Calculated properties

| compound | space group | theory | bulk modulus [GPa] |
|---|---|---|---|
| Cs3AsTe3 | P21/m | r2SCAN+rVV10 | 12 |
| AgCuMgAlSe4 | I-4 | r2SCAN+rVV10 | 62 |
| HgZn2PdO4 | P2/m | r2SCAN | 37 |
| Ag4Bi2O5 | Pnna | r2SCAN+rVV10 | 55 |
| NaTl6In7S14 | R-3 | r2SCAN | 54 |